Calculated properties

hexagonal intermetallic LaY (P-6m2, hexagonal), biaxially strained by +3.6% in the (0001) plane
functional: LDA
mean Fermi speed: 2.887 10⁵ m/s
half-trace of the in-plane stress tensor (compression negative): 2.254 GPa

tetragonal Al2AsSb (P4/mmm, tetragonal)
functional: PBEsol
remark: doubtful
mean Fermi speed: 6.322 10⁵ m/s

AlB2-type HoB2
functional: r2SCAN
mean Fermi speed: 5.830 10⁵ m/s
maximum local spin moment: 3.965 μB

beta1-Ni3Si, +2% biaxial strain in (001), no Poisson relaxation
functional: AM05
mean Fermi speed: 1.628 10⁵ m/s
ΔE vs. the undeformed cell: 13.84 meV per atom
half-trace of the in-plane stress tensor (compression negative): 10.14 GPa

cubic intermetallic Co2BeGa (Fm-3m, cubic)
functional: PBE
mean Fermi speed: 4.622 10⁵ m/s

orthorhombic AgAlOSe (Pmm2, orthorhombic), at a pressure of 2 GPa
functional: r²SCAN+D3(BJ)
mean Fermi speed: 4.963 10⁵ m/s

TiOs (Pm-3m), on the lattice of HfOs
functional: PBEsol
remark: doubtful
mean Fermi speed: 5.105 10⁵ m/s

trigonal AuTlAsCl (P3m1, trigonal)
functional: r2SCAN
remark: doubtful
mean Fermi speed: 3.188 10⁵ m/s